Computed values

| formula | case | functional | ⁶⁹Ga quadrupolar coupling constant C_Q [MHz] | Voronoi spin population of the atom [electrons] |
|---|---|---|---|---|
| hexagonal GaN | Cd–Mg complex (CdGa–MgGa), charge 0, spin 1, about Cs symmetry, nucleus: Ga with 4 N at 1.92 to 1.94 Å, 1.92 Å from the atom with the most spin, mean of 2 alike | r²SCAN on HSE06 geometries | 7.24 | -0.005 |
| monoclinic Ga₂O₃ | Hf–vacancy complex (HfGa–VGa), charge 0, spin 1, on the Ga site with 4 O at a mean 1.84 Å and the Ga site with 4 O at a mean 1.84 Å, about C2h symmetry, nucleus: Ga with 4 O at 1.82 to 1.86 Å, 4.28 Å from the atom with the most spin, mean of 2 alike | r²SCAN on HSE06 geometries | 15.0 | 0.000 |